Simulation summary

Crystal & System & Method & Remark & Result \\
\hline
p(2×2) asymmetric-dimer reconstruction of clean Ge(100) & surface Ge atom (bonded to H and 3 Ge; 0.4 Å below the adsorbate-free surface's top heavy atom) beside reacted trisilylamine (split into H8NSi3 (on Ge) and H (on Ge)), adsorbate coverage of 0.78 per nm² & PBEsol ΔSCF on r2SCAN+rVV10 geometries & its lab check passed, but had no case like this; a 3p hole stands in for the 3d one; other products may be lower & core-level Ge 3d5/2 binding energy (from the vacuum level of the adsorbate-free surface, calibrated to one measured line) 33.86 eV; core-level Ge 3d5/2 binding-energy shift (relative to the substrate's own line) 0.04 eV \\
clean Si0.5Ge0.5(100)-p(2×2) with buckled dimers & surface Ge atom (bonded to Si and 2 Ge; level with the surface's top heavy atom) & HSE06 ΔSCF on r2SCAN+rVV10 geometries & one random arrangement of the alloy; a 3p hole stands in for the 3d one & core-level Ge 3d5/2 binding energy (from the vacuum level, calibrated to one measured line) 33.47 eV; core-level Ge 3d5/2 binding-energy shift (relative to the substrate's own line) -0.47 eV \\
bare Cu(111) & Ge atom (in Br2Ge; bonded to 2 Br, and to 3 Cu of the surface) of reacted GeBr4 (split into Br2Ge (on Cu) and 2 × Br (on Cu)), coverage 1.14 per nm² & r2SCAN ΔSCF on r2SCAN+rVV10 geometries & its lab check passed, but had no case like this; a 3p hole stands in for the 3d one; other products may be lower & core-level Ge 3d5/2 binding energy (from the Fermi level, calibrated to one measured line) 29.53 eV \\